First-principles data

r2SCAN meta-GGA predicts that an O atom (bonded to 2 Ga and 1 Zn; 2.85 Å from the defect) at an O vacancy (charge 0; the missing O was bonded to 2 In and 2 Ga; nearest metals Ga at 1.5 Å, Ga at 1.7 Å, In at 2.3 Å, In at 2.4 Å and Ga at 3.4 Å) in amorphous multicomponent oxide with In, Ga and Zn cations in a mole ratio of 4:1:1 (remark: such values missed their lab check; a learned potential made the glass; the structure isn't a minimum in HSE06) has a ¹⁷O quadrupole coupling constant (C_Q) of 4.03 MHz and a quadrupolar asymmetry of 0.40. rev-vdW-DF2 gives a 3-monolayer-thick MoS<sub>2</sub> film stacked AbA/BcB/AbA (notation starts at the bottom, capitals mark anions, charge added by symmetric dual gating, carriers thermalized at 300 K, structure kept fixed, step is the potential change from the lower vacuum to the upper, each extrapolated to the plane centered between the outermost atoms) (remark: the same calculation in r2SCAN+rVV10 missed its lab check) an electrostatic potential difference across the stack at a hole concentration of 3×10¹³ cm⁻² of 0.0 mV, an electrostatic potential difference across the stack at a hole concentration of 1×10¹³ cm⁻² of 0.0 mV, an electrostatic potential difference across the stack at a hole concentration of 0.3×10¹³ cm⁻² of 0.0 mV, a potential jump at n = p = 0 of 0.0 mV, an electrostatic potential jump at a sheet electron density of 0.3×10¹³ cm⁻² of 0.0 mV and an electrostatic potential jump at a sheet electron density of 1×10¹³ cm⁻² of 0.0 mV. DD-PBE0 on r2SCAN geometries gives an extra V atom in amorphous SiO2 (Fermi level at mid-gap) (remark: not checked against measurements; a learned potential made the glass) a thermodynamically stable charge state of 2 e. HSE06 on r2SCAN geometries gives a Ga atom (bonded to 4 O; 2.46 Å from the defect) at interstitial H (charge +1; as a hydroxyl; nearest metals Zn at 2.3 Å, Ga at 2.5 Å, Zn at 2.6 Å, Ga at 2.7 Å and Zn at 3.4 Å) in InGaZnO<sub>4</sub> with an amorphous structure (remark: such values missed their lab check; a learned potential made the glass) a ⁷¹Ga QCC (C_Q) of 12.0 MHz. detailed balance with unit sticking on r2SCAN+rVV10//rev-vdW-DF2 predicts that Co(iPr-dad)2 adsorbed on Si-terminated CoSi2(111) (iPr-dad: 1,4-diisopropyl-1,4-diazabutadiene) (remark: the same calculation in rev-vdW-DF2 missed its lab check on binding energies) has a common logarithm of the desorption rate coefficient k<sub>des</sub> in s⁻¹ at 200 °C of 6.0, a common logarithm of the desorption rate coefficient k<sub>des</sub> in s⁻¹ at 300 °C of 8.4 and a common logarithm of the desorption rate coefficient k<sub>des</sub> in s⁻¹ at 400 °C of 10.2. PBEsol on r2SCAN geometries predicts that dissolved Mo in Cu (Fm-3m) (remark: the same calculation in r2SCAN missed its lab check on differences between solutes) has an activation energy for vacancy-mediated diffusion at equilibrium, referenced to the most stable site of 2.14 eV. DD-r2SCAN predicts that interstitial F next to interstitial H in monoclinic HfO2 (P21/c) (net spin 1 μB at charge -1 and 0 μB at charge -2, in a metastable form at charge -1) (remark: one charge is never the lowest (negative U); the pair isn't bound at some charges) has a ΔQ in the one-dimensional configuration coordinate diagram (-1/-2) of 3.44 amu^½ Å and a largest atom displacement on changing charge state, -1/-2 of 0.44 Å. r2SCAN meta-GGA predicts that a Zn atom (neighbours O at 1.96, 1.97 and 1.98 Å; H at 1.76 Å; nearest metal Zn at 2.76 Å; 1.76 Å from the defect) at an O vacancy holding one H (charge +1; as H on metal; the missing O was bonded to 1 In and 3 Zn; nearest metals Zn at 1.7 Å, In at 2.2 Å, Zn at 2.4 Å, Zn at 2.5 Å and In at 3.3 Å) in a-InZnO (In:Zn = 1:1) (remark: such values missed their lab check; a learned potential made the glass) has a nuclear quadrupole coupling constant C_Q of ⁶⁷Zn of 10.7 MHz and a quadrupolar asymmetry of 0.65. r2SCAN+rVV10 gives monoclinic (P21/c) ZrO2 with uncompensated vacancies on 3.12% of the O sites (clamped to the polar phase's (111) plane at 0% biaxial strain, in its own lowest orientation, Zr32O62 cell) (remark: the monoclinic phase is strongly distorted) a mean Zr charge state from Bader partitioning, positive for electron loss of 2.61 e and a mean O charge state from Bader partitioning, positive for electron loss of -1.35 e. HSE06 hybrid DFT predicts that the C<sub>Si</sub>–Zn<sub>Si</sub> complex in Si (total magnetic moment 2 μB for q = 0 and 1 μB for q = -1) (remark: the spin is unsure; such barriers missed their lab check, and real ones can be far lower) has a Marcus electron-capture barrier, q = 0 of 0.67 eV and an activation barrier for capture of a hole at charge -1, Marcus model of 0.06 eV. RPBE//rev-vdW-DF2 gives the reaction Ni(CH2CHCH2)2(g) + 3 AlH(CH3)2(g) → NiAl3(s) + 6 C2H2(g) + 19/2 H2(g) (remark: this method missed its lab check, putting depositions too far uphill) an electronic energy change of the reaction, ΔE of 12.43 eV, a reaction free energy at 200 °C with each gas at 1 bar of 4.34 eV, a reaction free energy at 300 °C with each gas at 1 bar of 2.99 eV and a reaction free energy at 400 °C with each gas at 1 bar of 1.63 eV. B3LYP-D4/C-PCM predicts that the aqueous cleavage of the Si-F bond of Si(OH)3-F by water (helped by NH4⁺) (3 further explicit waters, etchant at 1 mol/L, associative path) (remark: this method missed its lab check) has a ΔG at 25 °C from the lower to the upper of the two points defining the ωB97M-V barrier of 70.2 kJ/mol. RPBE//rev-vdW-DF2 predicts that Al(CH<sub>3</sub>)Cl<sub>2</sub> on Al/Sc-terminated Al<sub>3</sub>Sc(111) (remark: the same calculation in rev-vdW-DF2 missed its lab check on binding energies) has a free energy of adsorption with harmonic vibrational contributions at 200 °C and 10 Pa of 0.49 eV, a free energy of adsorption with harmonic vibrational contributions at 300 °C and 10 Pa of 0.74 eV and a free energy of adsorption with harmonic vibrational contributions at 400 °C and 10 Pa of 0.99 eV. optB88-vdW//rev-vdW-DF2 gives CH<sub>2</sub>CHNH<sub>2</sub>* on Si-terminated NiSi<sub>2</sub>(111) (remark: the same calculation in rev-vdW-DF2 missed its lab check on binding energies) a free energy of adsorption with harmonic vibrational contributions at 200 °C and 10 Pa of 0.36 eV, a free energy of adsorption with harmonic vibrational contributions at 300 °C and 10 Pa of 0.65 eV and a free energy of adsorption with harmonic vibrational contributions at 400 °C and 10 Pa of 0.95 eV. r2SCAN meta-GGA gives the Σ3 (110)/(114)[1-10] asymmetric tilt grain boundary in rock-salt ZrN (remark: not checked against measurements) a GB energy of 1.294 J/m² and an excess volume per area, ΔV/A of 0.55 Å. r2SCAN-D4//ωB97X-D3(BJ) predicts that the gas-phase dissociation Fe(OH)(Me-amd) → Fe(Me-amd) + OH (Me-amd: N,N'-dimethylacetamidinato) (remark: not checked against measurements; a ground state's spin is unsure) has a bond cleavage energy at 0 K of 4.66 eV. LAK + Landauer transport gives O guest atoms at the symmetric (11-21)[1-100] tilt boundary of hcp Ru (solute in interstitial positions, 1.19 per nm² of boundary area) (remark: the same calculation in r2SCAN missed its lab check on pure metals' clean boundaries; may not be converged) a ΔRA relative to the clean boundary of 0.111 fΩ m², a resistance–area product (RA) of 0.510 fΩ m², a mean electron reflectance of 44.4 % and a conductance per area from the Landauer formula of 0.8714 ×10¹⁵ S/m². LAK ΔSCF on r2SCAN geometries gives an O atom (neighbours Ga at 1.86 Å (which has 4 O), Ga at 1.90 Å (5 O), Ga at 1.90 Å (5 O); 2.41 Å from the defect) at interstitial H (charge -1; as H on metal; nearest metals Ga at 1.5 Å, Ga at 1.8 Å, Ga at 3.0 Å, Ga at 3.1 Å and Ga at 3.2 Å) in a-GaZnO (Ga:Zn = 5:1) (remark: not checked against measurements; a learned potential made the glass; usually not the lowest form at this charge; without the cell's charged background, about 0.2 eV higher per unit of positive charge) an O 1s core-level shift (CLS) from the mean O binding energy in the pristine film of -0.61 eV. LC-ωPBE + transition-state theory with a kT/h prefactor predicts that a Si dangling bond (backed by three O) near the interface of SiO2 on Si(110) (model 2) (3.5 Å into the amorphous SiO2 from interface 1, total charge 0, reaction: Si• + H2 → Si-H + H) (remark: one path at one site in one model; the same calculation in HSE06 missed its lab check) has a lg(k<sub>f</sub>/s⁻¹), ZPE-corrected, at 125 °C of 5.3, a lg(k<sub>f</sub>/s⁻¹), ZPE-corrected, at 400 °C of 8.6, a log10 k_−1 (k_−1 in s⁻¹, reverse step, ZPE-corrected) at 125 °C of 8.8 and a log10 k_−1 (k_−1 in s⁻¹, reverse step, ZPE-corrected) at 400 °C of 10.7. r2SCAN meta-GGA gives an O atom (bonded to 2 In and 1 Zn; 3.81 Å from the defect) at an O vacancy holding two H (charge +2; as one H on metal and a hydroxyl; the missing O was bonded to 3 In and 1 Zn; nearest metals Zn at 1.8 Å, In at 2.1 Å, In at 2.4 Å, In at 2.4 Å and Ga at 3.8 Å) in amorphous multicomponent oxide with In, Ga and Zn cations in a mole ratio of 2:1:1 (remark: such values missed their lab check; a learned potential made the glass) a ¹⁷O quadrupole coupling constant (C_Q) of 4.32 MHz and a quadrupolar asymmetry of 0.45. ωB97X-D3(BJ) predicts that gaseous Re(NMe2) (name: (dimethylamido)rhenium) has a ZPE of 2.214 eV. r2SCAN on r2SCAN+rVV10 geometries gives a C atom (in C9H15Pt; bonded to 3 H and Pt; 4.0 Å above the adsorbate-free surface's top heavy atom; one of 2 alike) of the adsorbed product of the step Pt(MeCp)Me3 → C9H15Pt* + H* (Pt(MeCp)Me3 dissociates at a C-H bond of the ring's methyl) on O-covered Ir(111) (0.25 ML, fcc sites, 2×2) (adsorbed at an areal density of 0.98/nm²) (remark: the product may have lower forms; a charge-transfer final state, so the main line may lie higher) a final-state partial charge on C from Bader analysis, including the charge of the core hole of -1.05 e and a Bader electrons gained by the adsorbate upon core-hole creation (overestimates the charge transfer) of 0.67. r2SCAN+rVV10 + SOC predicts that Sb on Mo's site in free-standing monolayer 2H-MoTe2 (remark: such values missed their lab check) has a (1+/2+) level relative to the valence band maximum of -0.63 eV, a (1+/2+) level's depth below the conduction band minimum of 1.67 eV, an ε(+2/+1) vs. vacuum of -5.58 eV, a (0/1+) level relative to the valence band maximum of -0.06 eV, a (0/1+) level's depth below the conduction band minimum of 1.10 eV and an ε(+1/0) vs. vacuum of -5.01 eV. r2SCAN+rVV10 gives the ligand transfer F* + SiCl3(CH3) → Cl* + SiFCl2(CH3), which hands Cl to a top Al atom (originally bonded to 3 O and 3 F) on fluorinated α-Al<sub>2</sub>O<sub>3</sub>(0001), θ(F) = 15.3 nm⁻² (periodic surface cell, 1.37 nm² in area) (remark: this method missed its lab check on barriers; a higher saddle may lie on the way; a surface atom is also pulled from its site) an activation energy E<sub>a</sub>, referenced to the adsorbed state of 3.06 eV, a transition-state energy relative to the separated reactants of 2.73 eV, a reverse reaction barrier with the products still adsorbed of 1.02 eV and an overall barrier including desorption (largest rise from any state to a later one) of 3.06 eV.